First-principles data

When a substitutional Ag impurity at the Al site (AgAl) in ordered Ga0.125Al0.875N in Cm, no. 8 (chemically ordered alloy, 2a site, 4 N neighbors, mean bond length 1.90 Å) is calculated with hybrid DFT (HSE06), the shortest Ag–N separation, defect charge -2 is 2.23 Å and the Ag off-site displacement, q = -2 is 0.12 Å.